Relaxed structures from a DFT study of Sn on Ga's site at the perfect basal screw dislocation in GaN (P63mc)

They can include metastable forms and reference structures, such as a clean host or a free molecule. Learned potentials proposed many of the starting structures, and made any amorphous part.

The defect in the dipole's cell (Ga287N288Sn, charge +1), relaxed in r2SCAN:
576
Lattice="16.6421 -15.5336 1.5917 16.5744 15.5336 -1.592 0 0 12.7345" pbc="T T T"
N 23.276 7.442 -0.686
Ga 10.35 8.082 -0.625
N 12.206 7.448 -0.474
Ga 21.449 8.092 -0.516
N 21.436 10.044 -0.495
Ga 12.203 10.677 -0.488
N 21.434 4.874 -0.407
Ga 12.209 5.49 -0.416
N 17.834 7.424 -0.408
Sn 15.898 8.076 -0.398
N 15.9 10.127 -0.402
Ga 17.779 10.721 -0.398
N 15.905 4.889 -0.313
Ga 17.774 5.452 -0.322
N 17.739 12.649 -0.322
Ga 15.896 13.281 -0.298
N 12.198 2.258 -0.184
Ga 21.409 2.92 -0.246
N 17.725 2.281 -0.137
Ga 15.892 2.907 -0.145
N 15.928 -0.314 0.136
Ga 17.758 0.325 0.112
N 21.449 -0.321 0.203
Ga 12.236 0.31 0.18
N 3.859 2.277 0.209
Ga 29.744 2.917 0.195
N 17.769 -2.901 0.324
Ga 15.93 -2.268 0.299
Ga 23.256 0.348 0.277
N 12.245 -2.917 0.389
Ga 21.463 -2.273 0.419
N 10.427 -0.326 0.377
N 26.003 2.248 0.35
Ga 10.412 -2.271 0.533
N 23.3 -2.894 0.629
Ga 7.604 2.902 0.562
N 7.609 4.852 0.612
Ga 26.056 5.49 0.63
N 10.404 -5.498 0.654
Ga 23.307 -4.848 0.656
N 27.014 -5.501 0.941
Ga 6.706 -4.847 0.938
Ga 24.21 8.085 0.885
N 6.689 -2.894 0.965
Ga 24.222 2.901 1.032
N 24.225 4.851 0.983
Ga 9.436 5.486 0.967
N 9.427 7.441 0.953
Ga 27.018 -2.265 1.061
N 20.523 7.456 1.096
Ga 13.076 8.091 1.147
N 13.138 10.034 1.111
Ga 20.517 10.685 1.115
N 28.856 -2.916 1.204
Ga 4.856 -2.266 1.175
N 27.04 -0.323 1.216
N 9.389 2.246 1.243
N 13.134 4.85 1.202
Ga 20.517 5.504 1.191
Ga 18.712 8.1 1.211
N 18.665 10.044 1.186
Ga 14.954 10.715 1.226
Ga 6.643 0.351 1.319
N 18.675 4.864 1.283
Ga 14.965 5.448 1.292
N 14.924 7.421 1.274
N 14.973 12.643 1.282
Ga 18.664 13.281 1.283
N 4.836 -0.318 1.391
Ga 28.847 0.326 1.412
N 20.474 2.272 1.386
Ga 13.124 2.897 1.401
Ga 18.653 2.908 1.439
N 32.536 -0.312 1.456
Ga 1.149 0.337 1.481
N 14.966 2.276 1.461
N 15.002 -13.259 1.724
N 18.687 -0.314 1.729
Ga 14.999 0.318 1.711
Ga 20.514 0.334 1.747
Ga 18.679 -12.607 1.752
N 13.175 -0.322 1.787
N 28.814 2.266 1.777
Ga 4.792 2.929 1.841
N 18.697 -10.659 1.912
Ga 15.016 -10.027 1.921
N 15.008 -2.907 1.906
Ga 18.693 -2.268 1.907
Ga 26.988 2.909 1.945
N 13.182 -10.672 1.987
Ga 20.532 -10.019 1.999
N 15.009 -8.078 1.993
Ga 18.693 -7.437 2.009
N 18.698 -5.486 1.999
Ga 15.009 -4.858 1.993
N 20.531 -2.901 2.011
Ga 13.17 -2.274 1.955
N 24.298 -0.313 2.02
Ga 9.443 0.315 1.96
N 6.587 2.242 2.026
N 20.533 -8.071 2.095
Ga 13.17 -7.446 2.061
N 13.172 -5.497 2.075
Ga 20.537 -4.854 2.072
N 9.468 -8.091 2.235
N 9.462 -2.907 2.166
Ga 24.248 -2.256 2.231
N 26.999 4.851 2.181
Ga 6.659 5.489 2.194
Ga 24.229 -7.449 2.303
N 24.242 -5.494 2.269
Ga 9.474 -4.857 2.259
N 7.635 -5.494 2.509
Ga 26.076 -4.855 2.52
Ga 7.641 -2.256 2.546
N 23.278 7.441 2.499
N 26.073 -2.907 2.611
N 10.381 4.847 2.599
Ga 23.281 5.486 2.587
Ga 10.344 8.082 2.565
N 12.187 7.444 2.724
Ga 21.451 8.091 2.676
N 21.438 10.043 2.69
Ga 12.2 10.674 2.703
N 3.921 -2.901 2.766
Ga 29.771 -2.257 2.824
N 7.685 -0.313 2.758
Ga 26.054 0.321 2.817
N 23.202 2.24 2.753
Ga 10.37 2.902 2.835
N 21.436 4.874 2.78
Ga 12.206 5.49 2.774
N 17.737 7.456 2.773
Ga 15.904 8.097 2.839
N 15.9 10.041 2.781
Ga 17.742 10.689 2.791
Ga 21.409 2.921 2.939
N 15.909 4.856 2.88
Ga 17.745 5.499 2.865
N 17.734 12.633 2.86
Ga 15.898 13.281 2.893
N 2.077 -0.31 3.049
N 29.784 -0.316 2.989
Ga 3.903 0.344 3.033
N 12.199 2.259 3.002
N 17.726 2.271 3.049
Ga 15.894 2.9 3.045
Ga 31.608 0.33 3.067
N 17.757 -13.255 3.322
Ga 15.926 -12.613 3.331
N 15.928 -0.317 3.319
Ga 17.759 0.322 3.297
N 21.449 -0.32 3.387
Ga 12.237 0.312 3.365
N 3.859 2.277 3.393
Ga 29.744 2.916 3.379
N 15.938 -10.666 3.499
Ga 17.773 -10.022 3.51
N 17.769 -2.901 3.507
Ga 15.93 -2.27 3.482
Ga 23.256 0.348 3.461
N 26.004 2.247 3.534
N 21.461 -10.656 3.593
Ga 12.256 -10.032 3.603
N 17.771 -8.073 3.593
Ga 15.932 -7.44 3.584
N 15.934 -5.491 3.587
Ga 17.772 -4.853 3.582
N 12.245 -2.918 3.573
Ga 21.463 -2.272 3.603
N 10.427 -0.326 3.561
N 12.242 -8.082 3.66
Ga 21.462 -7.441 3.702
N 21.469 -5.489 3.68
Ga 12.245 -4.866 3.672
Ga 10.412 -2.271 3.716
Ga 7.604 2.902 3.746
Ga 10.403 -7.45 3.813
N 10.404 -5.499 3.837
Ga 23.307 -4.848 3.839
N 23.3 -2.894 3.813
N 7.608 4.852 3.796
Ga 26.057 5.49 3.814
N 23.3 -8.09 3.873
N 27.011 -5.501 4.124
Ga 6.706 -4.847 4.123
N 6.69 -2.894 4.148
N 9.421 7.44 4.14
Ga 24.211 8.085 4.07
Ga 27.018 -2.266 4.245
Ga 24.222 2.901 4.216
N 24.226 4.851 4.168
Ga 9.434 5.486 4.151
N 20.503 7.459 4.273
Ga 13.124 8.086 4.315
N 13.138 10.033 4.293
Ga 20.508 10.681 4.298
N 28.855 -2.917 4.387
Ga 4.856 -2.268 4.36
N 27.039 -0.324 4.399
N 9.388 2.246 4.428
N 13.144 4.856 4.383
Ga 20.507 5.508 4.372
N 14.967 7.446 4.39
Ga 18.67 8.094 4.367
N 18.663 10.043 4.369
Ga 14.971 10.682 4.383
Ga 6.643 0.35 4.503
N 18.667 4.871 4.458
Ga 14.977 5.492 4.457
N 14.975 12.626 4.462
Ga 18.66 13.272 4.463
N 4.836 -0.319 4.575
N 32.537 -0.311 4.641
Ga 28.848 0.323 4.598
N 14.965 2.267 4.646
N 20.471 2.273 4.569
Ga 13.131 2.905 4.583
Ga 18.65 2.916 4.619
Ga 1.149 0.336 4.667
N 15.003 -13.26 4.908
Ga 18.679 -12.607 4.936
N 18.688 -0.317 4.914
Ga 14.998 0.315 4.895
Ga 20.512 0.336 4.93
N 13.174 -0.325 4.971
N 28.814 2.264 4.961
Ga 4.792 2.928 5.025
N 18.696 -10.659 5.096
Ga 15.016 -10.028 5.105
N 15.008 -2.909 5.09
Ga 13.17 -2.275 5.138
Ga 18.693 -2.269 5.091
Ga 9.443 0.316 5.144
Ga 26.988 2.909 5.128
N 13.182 -10.672 5.171
Ga 20.532 -10.019 5.183
N 15.01 -8.078 5.176
Ga 13.17 -7.446 5.245
Ga 18.693 -7.437 5.192
N 18.698 -5.487 5.182
Ga 15.009 -4.859 5.177
N 20.531 -2.902 5.195
N 24.297 -0.313 5.203
N 6.587 2.241 5.21
N 20.533 -8.071 5.279
N 13.172 -5.498 5.259
Ga 20.537 -4.854 5.256
N 9.462 -2.907 5.349
N 9.469 -8.091 5.419
Ga 9.474 -4.857 5.442
Ga 24.248 -2.256 5.415
N 26.999 4.851 5.365
Ga 6.657 5.489 5.377
Ga 24.226 -7.448 5.488
N 24.241 -5.494 5.453
N 7.635 -5.494 5.693
Ga 26.075 -4.855 5.704
Ga 7.641 -2.256 5.73
N 23.271 7.442 5.681
Ga 10.356 8.082 5.742
N 26.072 -2.907 5.795
N 10.384 4.848 5.781
Ga 23.277 5.487 5.768
N 3.921 -2.902 5.95
N 7.685 -0.313 5.942
N 23.201 2.241 5.936
N 12.199 7.446 5.893
Ga 21.438 8.091 5.851
N 21.436 10.043 5.872
Ga 12.205 10.671 5.88
Ga 29.777 -2.266 6.007
Ga 26.054 0.32 6
Ga 10.372 2.903 6.017
N 21.433 4.875 5.961
Ga 12.212 5.494 5.95
Ga 17.743 5.502 6.043
N 17.737 7.455 5.959
Ga 15.899 8.091 5.969
N 15.901 10.039 5.966
Ga 17.741 10.684 5.97
N 17.734 12.631 6.045
Ga 21.407 2.923 6.121
N 15.907 4.859 6.054
Ga 15.897 13.272 6.07
N 2.076 -0.315 6.231
N 29.785 -0.321 6.173
Ga 3.901 0.342 6.216
N 12.2 2.26 6.183
N 17.725 2.273 6.23
Ga 15.893 2.906 6.221
Ga 31.608 0.329 6.251
N 17.757 -13.255 6.506
Ga 15.926 -12.614 6.515
N 15.929 -0.32 6.503
Ga 12.238 0.312 6.547
Ga 17.758 0.323 6.479
N 21.448 -0.32 6.57
Ga 23.255 0.348 6.643
N 3.859 2.275 6.577
Ga 29.744 2.916 6.563
N 15.938 -10.666 6.683
Ga 17.773 -10.022 6.694
N 17.769 -2.903 6.691
Ga 15.93 -2.271 6.666
N 10.427 -0.326 6.744
N 26.003 2.247 6.717
N 21.46 -10.656 6.776
Ga 12.256 -10.032 6.787
N 12.243 -8.083 6.844
N 17.771 -8.073 6.777
Ga 15.932 -7.441 6.768
N 15.934 -5.491 6.77
Ga 17.772 -4.854 6.766
N 12.245 -2.919 6.756
Ga 21.463 -2.272 6.786
Ga 21.46 -7.441 6.886
N 21.469 -5.489 6.864
Ga 12.245 -4.866 6.856
Ga 10.412 -2.271 6.9
Ga 7.605 2.902 6.929
Ga 10.404 -7.45 6.996
N 10.405 -5.499 7.021
Ga 23.306 -4.848 7.023
N 23.3 -2.893 6.996
N 7.608 4.851 6.979
Ga 26.056 5.49 6.996
N 23.297 -8.091 7.057
Ga 24.209 8.085 7.249
N 27.011 -5.5 7.307
Ga 6.703 -4.848 7.306
N 6.689 -2.894 7.332
N 24.225 4.851 7.349
Ga 9.435 5.487 7.331
N 9.423 7.44 7.317
Ga 27.02 -2.266 7.428
Ga 24.222 2.901 7.398
Ga 4.855 -2.269 7.542
N 14.967 7.446 7.547
N 20.503 7.459 7.457
Ga 13.124 8.086 7.485
Ga 18.67 8.094 7.538
N 13.137 10.034 7.477
Ga 20.508 10.682 7.479
N 28.855 -2.918 7.571
N 27.04 -0.324 7.583
N 9.389 2.246 7.61
N 13.144 4.855 7.565
N 18.667 4.87 7.64
Ga 14.977 5.492 7.625
Ga 20.507 5.509 7.553
N 18.663 10.044 7.554
Ga 14.971 10.682 7.552
N 14.975 12.626 7.646
Ga 18.661 13.273 7.643
Ga 6.643 0.35 7.686
N 4.836 -0.32 7.758
N 32.536 -0.316 7.824
Ga 1.148 0.333 7.849
Ga 28.849 0.321 7.78
N 14.965 2.265 7.826
N 20.471 2.273 7.752
Ga 13.131 2.904 7.764
Ga 18.65 2.916 7.798
N 15.002 -13.261 8.092
Ga 18.679 -12.608 8.12
N 18.687 -0.318 8.096
Ga 14.998 0.314 8.076
Ga 20.512 0.335 8.113
N 28.814 2.263 8.145
N 13.174 -0.326 8.153
Ga 4.792 2.928 8.208
N 18.696 -10.66 8.28
Ga 15.016 -10.028 8.289
N 15.008 -2.908 8.274
Ga 13.17 -2.276 8.321
Ga 18.693 -2.269 8.274
Ga 9.442 0.315 8.326
Ga 26.988 2.908 8.312
N 13.182 -10.673 8.355
Ga 20.532 -10.019 8.367
N 15.01 -8.078 8.36
Ga 13.17 -7.446 8.429
Ga 18.693 -7.437 8.376
N 13.172 -5.498 8.443
N 18.697 -5.487 8.367
Ga 15.01 -4.859 8.361
Ga 20.537 -4.855 8.439
N 20.531 -2.902 8.378
N 24.298 -0.313 8.386
N 6.587 2.242 8.394
N 20.532 -8.071 8.464
N 9.462 -2.907 8.533
N 26.998 4.851 8.548
N 9.468 -8.091 8.601
N 24.241 -5.494 8.636
Ga 9.474 -4.857 8.625
Ga 24.248 -2.256 8.598
Ga 6.659 5.489 8.56
Ga 24.228 -7.448 8.668
N 7.635 -5.494 8.875
Ga 26.075 -4.855 8.885
Ga 7.641 -2.256 8.913
N 23.277 7.441 8.862
Ga 10.348 8.082 8.918
N 26.073 -2.907 8.979
N 10.381 4.847 8.963
Ga 23.279 5.486 8.95
Ga 21.449 8.092 9.026
N 3.921 -2.902 9.133
N 7.685 -0.313 9.125
N 23.202 2.24 9.119
N 21.435 4.873 9.141
Ga 12.206 5.49 9.127
N 12.19 7.444 9.064
N 17.737 7.456 9.145
Ga 15.904 8.097 9.099
N 15.9 10.041 9.15
N 21.437 10.043 9.054
Ga 12.2 10.675 9.056
Ga 17.742 10.689 9.15
Ga 29.777 -2.266 9.189
Ga 26.055 0.32 9.183
Ga 10.371 2.901 9.199
N 15.909 4.853 9.227
Ga 17.745 5.499 9.223
N 17.734 12.634 9.229
Ga 15.899 13.282 9.247
Ga 21.409 2.921 9.302
N 2.076 -0.314 9.415
N 29.785 -0.321 9.357
Ga 3.901 0.342 9.399
Ga 31.607 0.33 9.432
N 12.2 2.258 9.364
N 17.726 2.269 9.411
Ga 15.896 2.897 9.397
N 17.757 -13.257 9.69
Ga 15.926 -12.613 9.699
N 15.927 -0.317 9.687
Ga 12.237 0.31 9.729
Ga 17.758 0.32 9.661
Ga 29.744 2.917 9.746
Ga 15.929 -2.27 9.85
N 21.449 -0.321 9.753
Ga 23.255 0.348 9.827
N 3.859 2.276 9.76
N 15.938 -10.666 9.867
Ga 17.773 -10.022 9.877
Ga 17.772 -4.853 9.95
N 12.245 -2.918 9.94
N 17.769 -2.901 9.875
N 10.427 -0.326 9.928
N 26.003 2.247 9.901
N 21.461 -10.656 9.96
Ga 12.255 -10.032 9.97
N 12.242 -8.082 10.027
N 17.771 -8.073 9.961
Ga 15.931 -7.44 9.952
N 15.934 -5.49 9.954
N 21.469 -5.488 10.048
Ga 12.245 -4.866 10.04
Ga 21.463 -2.273 9.969
Ga 21.462 -7.441 10.07
Ga 10.412 -2.271 10.083
Ga 7.605 2.902 10.112
N 23.3 -8.09 10.24
Ga 10.402 -7.45 10.179
N 10.404 -5.499 10.204
Ga 23.307 -4.848 10.206
N 23.3 -2.894 10.18
N 7.609 4.852 10.163
Ga 26.056 5.49 10.18
Ga 24.209 8.085 10.434
N 27.01 -5.5 10.491
Ga 6.705 -4.847 10.488
N 6.69 -2.894 10.515
N 24.224 4.852 10.533
Ga 9.436 5.487 10.515
N 9.428 7.441 10.502
Ga 27.018 -2.265 10.611
Ga 24.222 2.901 10.582
N 20.523 7.456 10.636
Ga 4.856 -2.267 10.724
N 13.132 4.849 10.748
Ga 20.515 5.504 10.734
N 14.928 7.416 10.664
Ga 13.08 8.091 10.653
Ga 18.711 8.101 10.694
N 13.137 10.034 10.66
N 18.665 10.046 10.736
Ga 14.954 10.717 10.708
Ga 20.517 10.686 10.661
N 28.854 -2.917 10.755
N 27.04 -0.323 10.766
N 9.389 2.247 10.794
N 18.674 4.862 10.816
Ga 14.964 5.443 10.791
N 14.972 12.643 10.825
Ga 18.664 13.283 10.823
N 4.836 -0.319 10.942
Ga 6.643 0.351 10.869
N 20.475 2.271 10.936
Ga 13.124 2.896 10.948
N 32.537 -0.31 11.007
Ga 1.149 0.338 11.03
Ga 28.848 0.324 10.962
N 14.967 2.277 11.012
Ga 18.654 2.905 10.977
N 15.002 -13.26 11.275
Ga 18.679 -12.607 11.303
N 13.175 -0.322 11.337
N 18.687 -0.314 11.281
Ga 14.999 0.318 11.261
Ga 20.514 0.333 11.297
N 28.814 2.265 11.328
Ga 4.792 2.929 11.391
N 13.182 -10.672 11.538
N 18.697 -10.659 11.463
Ga 15.016 -10.027 11.472
N 15.009 -8.078 11.544
Ga 15.009 -4.858 11.544
N 15.008 -2.907 11.458
Ga 13.17 -2.274 11.505
Ga 18.693 -2.267 11.459
Ga 9.443 0.316 11.51
Ga 26.988 2.909 11.495
Ga 20.532 -10.019 11.55
N 20.533 -8.071 11.647
Ga 13.17 -7.446 11.612
Ga 18.694 -7.437 11.56
N 13.172 -5.497 11.626
N 18.698 -5.486 11.55
Ga 20.537 -4.854 11.623
N 20.531 -2.901 11.562
N 24.298 -0.313 11.57
N 6.587 2.242 11.577
N 9.462 -2.907 11.717
N 26.998 4.851 11.732
Ga 6.659 5.489 11.744
N 9.468 -8.091 11.785
N 24.242 -5.494 11.821
Ga 9.474 -4.857 11.809
Ga 24.248 -2.256 11.782
Ga 24.229 -7.448 11.853
N 7.634 -5.494 12.059
Ga 26.076 -4.855 12.07
Ga 7.641 -2.256 12.097
N 10.383 4.849 12.149
Ga 23.28 5.487 12.136
N 26.073 -2.907 12.162
N 3.921 -2.9 12.317
N 7.685 -0.313 12.309
N 23.202 2.241 12.303
Ga 29.771 -2.257 12.372
Ga 26.055 0.321 12.367
Ga 10.37 2.902 12.384
N 29.784 -0.316 12.54
N 2.077 -0.308 12.597
Ga 3.903 0.345 12.582
Ga 31.608 0.331 12.616
N 17.757 -13.254 12.873
Ga 15.926 -12.613 12.882
N 15.938 -10.666 13.05
N 21.461 -10.656 13.143
Ga 17.773 -10.022 13.061
N 17.771 -8.073 13.144
Ga 15.931 -7.44 13.135
N 15.934 -5.49 13.138
Ga 17.772 -4.853 13.133
Ga 12.255 -10.032 13.154
N 12.242 -8.082 13.211
N 21.47 -5.488 13.231
Ga 12.245 -4.865 13.223
Ga 21.462 -7.441 13.253
N 23.3 -8.09 13.424
Ga 10.403 -7.45 13.363
